Simulation summary

| Crystal | Space group | Theory | Result |
|---|---|---|---|
| ZnHgCdSnS4 | Pm | r2SCAN meta-GGA | static dielectric constant ε_0 9.5 |
| LiLaOSe | P4/nmm | r2SCAN meta-GGA | calculated band gap 3.33 eV |